First-principles data

Compound  Case  Method  Remark  E_form,min + E_mig (long-range), charge +1 [eV]
interstitial H in amorphous InGaZnO4 (cooled at 3 K/ps)  168-atom sample no. 4, Fermi level at the conduction band minimum, against ½H2  r2SCAN  a learned potential made the glass; the activation energy is too high, to judge by measurements  0.13